DFT results

## MoRuIrO6 (P3m1), +1% biaxial strain in the (0001) plane
r2SCAN results
volume per atom: 9.8 Å3/atom

## W2ZrMoS8 (P3m1)
rVV10 results
volume per atom: 19.5 Å3/atom

## ordered CaZnSe0.5S1.5 (C2)
PET-OMAD-S (machine-learned potential) results
volume per atom: 22.2 Å3/atom

## Be2Cd3Se5 (beryllium cadmium selenide) (R3m)
PBEsol results
volume per atom: 23.4 Å3/atom

## BaLaAuO4 (I4mm)
r²SCAN+D4 results
volume per atom: 16.0 Å3/atom

## Ca2Rh3As (calcium rhodium arsenide) (R-3m), biaxially strained by -1% in the (0001) plane
mBEEF results
volume per atom: 17.3 Å3/atom

## La3Tl3Se2STe3 (Cm)
OFR2 results
volume per atom: 33.3 Å3/atom

## Ti5Al2 intermetallic (C2/m), external pressure of 6 GPa
r2SCAN results
volume per atom: 15.8 Å3/atom

## CdZnSnSe4 (cadmium zinc tin selenide) (I-4)
r²SCAN+D3(BJ) results
volume per atom: 26.8 Å3/atom

## Al4In2N3As3 (P3m1)
N12 results
volume per atom: 17.5 Å3/atom

## Ag4Sn intermetallic (I4/m)
PBEsol results
volume per atom: 17.8 Å3/atom

## HfZrPb4 (P-1)
OFR2 results
volume per atom: 24.6 Å3/atom

## MoSSe (Cm)
r²SCAN+D3(BJ) results
volume per atom: 19.2 Å3/atom

## FePd3 intermetallic (P4/mmm)
MACE-MPA-0 (machine-learned potential) results
volume per atom: 14.8 Å3/atom

## Nb4Ru intermetallic (I4/m)
PET-MAD-S 1.6 (machine-learned potential) results
volume per atom: 17.1 Å3/atom

## ordered Ga0.4Al0.6N (R3m), external pressure of 6 GPa
PET-OMAD-S (machine-learned potential) results
volume per atom: 10.5 Å3/atom